{"compound": "CaY2SnN", "space_group": "P4/mmm", "method": "r²SCAN", "λ at the reflectance dip [nm]": 700, "R at the reflectance dip [%]": 33}
{"compound": "Zr6SnSb2", "space_group": "P-62m", "method": "r²SCAN", "λ at the reflectance dip [nm]": 470, "R at the reflectance dip [%]": 34}
{"compound": "Fe5Ni intermetallic", "space_group": "P4/mmm", "method": "r²SCAN", "λ at the reflectance dip [nm]": 410, "R at the reflectance dip [%]": 51}
{"compound": "barium nickel phosphide (BaNiP)", "space_group": "Cmce", "method": "r²SCAN", "λ at the reflectance dip [nm]": 510, "R at the reflectance dip [%]": 32}
{"compound": "CuSeF", "space_group": "Pmn2_1", "method": "r²SCAN", "λ at the reflectance dip [nm]": 540, "R at the reflectance dip [%]": 45}
{"compound": "LaAgSn intermetallic", "space_group": "P-6m2", "method": "r²SCAN", "λ at the reflectance dip [nm]": 460, "R at the reflectance dip [%]": 41}
{"compound": "titanium tantalum nitride (TiTaN)", "space_group": "P4/mmm", "method": "r²SCAN", "λ at the reflectance dip [nm]": 510, "R at the reflectance dip [%]": 48}
{"compound": "PrRh2B2C", "space_group": "I4/mmm", "method": "r²SCAN", "λ at the reflectance dip [nm]": 620, "R at the reflectance dip [%]": 48}
{"compound": "zinc tin antimonide (ZnSn4Sb5)", "space_group": "R3m", "method": "r2SCAN+rVV10", "λ at the reflectance dip [nm]": 610, "R at the reflectance dip [%]": 35}
{"compound": "HoAuIn", "space_group": "P-62m", "method": "r²SCAN", "λ at the reflectance dip [nm]": 490, "R at the reflectance dip [%]": 45}
{"compound": "yttrium magnesium gallium germanide (YMg2GaGe2)", "space_group": "Pmc2_1", "method": "r²SCAN", "λ at the reflectance dip [nm]": 700, "R at the reflectance dip [%]": 55}
{"compound": "Ag2Au6Zn intermetallic", "space_group": "P4_2/mnm", "method": "r²SCAN", "λ at the reflectance dip [nm]": 440, "R at the reflectance dip [%]": 38}
{"compound": "Mg2Ir intermetallic", "space_group": "I4/mmm", "method": "r²SCAN", "λ at the reflectance dip [nm]": 410, "R at the reflectance dip [%]": 39}
{"compound": "LaSc2Cu9 intermetallic", "space_group": "P6_3/mmc", "method": "r²SCAN", "λ at the reflectance dip [nm]": 450, "R at the reflectance dip [%]": 43}
{"compound": "NbV2Mo2 intermetallic", "space_group": "R-3m", "method": "r²SCAN", "λ at the reflectance dip [nm]": 410, "R at the reflectance dip [%]": 53}
{"compound": "lutetium iridium germanide (Lu3Ir2Ge3)", "space_group": "Cmcm", "method": "r²SCAN", "λ at the reflectance dip [nm]": 520, "R at the reflectance dip [%]": 39}
{"compound": "ThAg5", "space_group": "F-43m", "method": "r²SCAN", "λ at the reflectance dip [nm]": 550, "R at the reflectance dip [%]": 56}
{"compound": "lanthanum magnesium iridium silicide (LaMgIrSi2)", "space_group": "I-4m2", "method": "r²SCAN", "λ at the reflectance dip [nm]": 460, "R at the reflectance dip [%]": 41}
{"compound": "Sc3Zn3N", "space_group": "Fd-3m", "method": "r²SCAN", "λ at the reflectance dip [nm]": 420, "R at the reflectance dip [%]": 36}
{"compound": "TiNiRhSn", "space_group": "F-43m", "method": "r²SCAN", "λ at the reflectance dip [nm]": 730, "R at the reflectance dip [%]": 43}
{"compound": "barium palladium sulfide (BaPd3S4)", "space_group": "Pm-3n", "method": "r²SCAN", "λ at the reflectance dip [nm]": 650, "R at the reflectance dip [%]": 38}
{"compound": "Ba3Ag3Ga8 intermetallic", "space_group": "Immm", "method": "r²SCAN", "λ at the reflectance dip [nm]": 630, "R at the reflectance dip [%]": 55}
{"compound": "Sr2Pd3CuAs4", "space_group": "P-4m2", "method": "r²SCAN", "λ at the reflectance dip [nm]": 450, "R at the reflectance dip [%]": 22}
{"compound": "MgHfIrCu", "space_group": "F-43m", "method": "r²SCAN", "λ at the reflectance dip [nm]": 480, "R at the reflectance dip [%]": 34}